Simulation summary

| formula | space group | system | functional | remark | result |
|---|---|---|---|---|---|
| NiSeO3 | Pnma | -4.5% biaxial strain in the (001) plane, other dimensions held | PBEsol+DMFT | not the ground state | largest local d moment surviving at long times in the paramagnet 1.870 Bohr magnetons; maximum equal-time d-shell moment 1.907 Bohr magnetons |
| trigonal NiAg4Al5 | P3m1, #156 | - | PBEsol+DMFT | - | largest local d moment surviving at long times in the paramagnet 0.037 Bohr magnetons; maximum equal-time d-shell moment 0.928 Bohr magnetons; quasiparticle mass renormalisation 1.038 |
| Rh6ZnPt | Cmmm | - | PBEsol+DMFT | - | largest local d moment surviving at long times in the paramagnet 0.148 Bohr magnetons; maximum equal-time d-shell moment 1.292 Bohr magnetons; quasiparticle mass renormalisation 1.201 |
| orthorhombic TaWMoCo5 | Amm2, #38 | - | PBEsol+DMFT | - | largest local d moment surviving at long times in the paramagnet 0.334 Bohr magnetons; maximum equal-time d-shell moment 1.754 Bohr magnetons; quasiparticle mass renormalisation 1.436 |
| monoclinic Pd4PtTe | C2/m, #12 | - | PBEsol+DMFT | - | largest local d moment surviving at long times in the paramagnet 0.040 Bohr magnetons; maximum equal-time d-shell moment 0.685 Bohr magnetons; quasiparticle mass renormalisation 1.050 |
| tetragonal La2TiZnAs2O2 | P-4m2, #115 | +1.5% [100] uniaxial strain | PBEsol+DMFT | - | largest local d moment surviving at long times in the paramagnet 0.491 Bohr magnetons; maximum equal-time d-shell moment 1.698 Bohr magnetons; quasiparticle mass renormalisation 1.359 |
| ScCo2Ga2 | I4/mmm | - | PBEsol+DMFT | - | largest local d moment surviving at long times in the paramagnet 0.151 Bohr magnetons; maximum equal-time d-shell moment 1.426 Bohr magnetons; quasiparticle mass renormalisation 1.298 |
| rhombohedral La2Co2Ga | R-3m, #166 | - | PBEsol+DMFT | - | largest local d moment surviving at long times in the paramagnet 0.200 Bohr magnetons; maximum equal-time d-shell moment 1.423 Bohr magnetons; quasiparticle mass renormalisation 1.214 |
| rhombohedral Co4Ga3Pb | R-3m, #166 | - | PBEsol+DMFT | - | largest local d moment surviving at long times in the paramagnet 0.254 Bohr magnetons; maximum equal-time d-shell moment 1.391 Bohr magnetons; quasiparticle mass renormalisation 1.505 |
| cubic Ir7Co | Fm-3m, #225 | - | PBEsol+DMFT | - | largest local d moment surviving at long times in the paramagnet 0.716 Bohr magnetons; maximum equal-time d-shell moment 1.598 Bohr magnetons; quasiparticle mass renormalisation 1.253 |
| orthorhombic CoPt6Mn5 | Cmmm, #65 | - | PBEsol+DMFT | - | largest local d moment surviving at long times in the paramagnet 3.828 Bohr magnetons; maximum equal-time d-shell moment 3.949 Bohr magnetons |
| hexagonal HfMnC | P-62m, #189 | - | PBEsol+DMFT | - | largest local d moment surviving at long times in the paramagnet 0.312 Bohr magnetons; maximum equal-time d-shell moment 1.843 Bohr magnetons; quasiparticle mass renormalisation 1.339 |
| Co2Ag2CuIr | C2/m | - | PBEsol+DMFT | - | largest local d moment surviving at long times in the paramagnet 1.477 Bohr magnetons; maximum equal-time d-shell moment 1.825 Bohr magnetons; quasiparticle mass renormalisation 3.080 |
| rhombohedral ScNiO3 | R3c, #161 | - | PBEsol+DMFT | - | largest local d moment surviving at long times in the paramagnet 0.707 Bohr magnetons; maximum equal-time d-shell moment 1.407 Bohr magnetons; quasiparticle mass renormalisation 2.822 |
| hexagonal Hf2FeN | P63/mmc, #194 | - | PBEsol+DMFT | - | largest local d moment surviving at long times in the paramagnet 0.576 Bohr magnetons; maximum equal-time d-shell moment 1.814 Bohr magnetons; quasiparticle mass renormalisation 1.781 |
| rhombohedral MnZn7 | R-3m, #166 | - | PBEsol+DMFT | - | largest local d moment surviving at long times in the paramagnet 2.347 Bohr magnetons; maximum equal-time d-shell moment 2.777 Bohr magnetons |
| tetragonal Mn2CoAl3 | P4/mmm, #123 | - | PBEsol+DMFT | - | largest local d moment surviving at long times in the paramagnet 2.206 Bohr magnetons; maximum equal-time d-shell moment 2.726 Bohr magnetons |
| cubic MgHfCo2 | Fm-3m, #225 | - | PBEsol+DMFT | - | largest local d moment surviving at long times in the paramagnet 0.104 Bohr magnetons; maximum equal-time d-shell moment 1.370 Bohr magnetons; quasiparticle mass renormalisation 1.316 |
| Mn3Ir4Ga | Pmmm | - | PBEsol+DMFT | - | largest local d moment surviving at long times in the paramagnet 2.836 Bohr magnetons; maximum equal-time d-shell moment 3.190 Bohr magnetons |
| rhombohedral CuIn2PtO6 | R3, #146 | - | PBEsol+DMFT | - | largest local d moment surviving at long times in the paramagnet 0.917 Bohr magnetons; maximum equal-time d-shell moment 0.973 Bohr magnetons |
| triclinic C12H12Br2Cl2CuN2 | P-1, #2 | (001) plane strained biaxially by +1.5% | PBEsol+DMFT | - | largest local d moment surviving at long times in the paramagnet 0.207 Bohr magnetons; maximum equal-time d-shell moment 0.492 Bohr magnetons |
| tetragonal CoNi2Li | P4/mmm, #123 | cell parameters taken from CoNi2Zn | PBEsol+DMFT | - | largest local d moment surviving at long times in the paramagnet 1.008 Bohr magnetons; maximum equal-time d-shell moment 1.646 Bohr magnetons; quasiparticle mass renormalisation 2.412 |
| CuAu-type NbIr | - | - | PBEsol+DMFT | - | largest local d moment surviving at long times in the paramagnet 0.091 Bohr magnetons; maximum equal-time d-shell moment 1.714 Bohr magnetons; quasiparticle mass renormalisation 1.071 |
| hexagonal ZrTiSi | P-62m, #189 | - | PBEsol+DMFT | - | largest local d moment surviving at long times in the paramagnet 0.126 Bohr magnetons; maximum equal-time d-shell moment 1.630 Bohr magnetons; quasiparticle mass renormalisation 1.105 |
| tetragonal Ru2Ir9Co | P4/mmm, #123 | (001) plane strained biaxially by +1.2% | PBEsol+DMFT | - | largest local d moment surviving at long times in the paramagnet 0.405 Bohr magnetons; maximum equal-time d-shell moment 1.568 Bohr magnetons; quasiparticle mass renormalisation 1.147 |
| trigonal MoSiO2 | P3m1, #156 | under 1 GPa | PBEsol+DMFT | - | largest local d moment surviving at long times in the paramagnet 0.106 Bohr magnetons; maximum equal-time d-shell moment 1.623 Bohr magnetons; quasiparticle mass renormalisation 1.103 |
| rhombohedral Hf2MoS6 | R-3, #148 | under 2 GPa | PBEsol+DMFT | - | largest local d moment surviving at long times in the paramagnet 1.367 Bohr magnetons; maximum equal-time d-shell moment 2.148 Bohr magnetons |
| RbCrVCl6 | P-31c | +0.5% biaxial strain in the (0001) plane | PBEsol+DMFT | - | largest local d moment surviving at long times in the paramagnet 3.003 Bohr magnetons; maximum equal-time d-shell moment 3.126 Bohr magnetons |
| orthorhombic MgLa2Co2 | Cmmm, #65 | +1.2% [001] uniaxial strain | PBEsol+DMFT | - | largest local d moment surviving at long times in the paramagnet 0.388 Bohr magnetons; maximum equal-time d-shell moment 1.482 Bohr magnetons; quasiparticle mass renormalisation 1.444 |
| monoclinic RuPd2NiSi4 | Pm, #6 | - | PBEsol+DMFT | - | largest local d moment surviving at long times in the paramagnet 0.057 Bohr magnetons; maximum equal-time d-shell moment 1.416 Bohr magnetons; quasiparticle mass renormalisation 1.095 |
| theta-manganese mononitride | - | - | PBEsol+DMFT | - | largest local d moment surviving at long times in the paramagnet 3.716 Bohr magnetons; maximum equal-time d-shell moment 3.891 Bohr magnetons |
| tetragonal ScMnPd2 | P4/mmm, #123 | - | PBEsol+DMFT | - | largest local d moment surviving at long times in the paramagnet 3.637 Bohr magnetons; maximum equal-time d-shell moment 3.747 Bohr magnetons |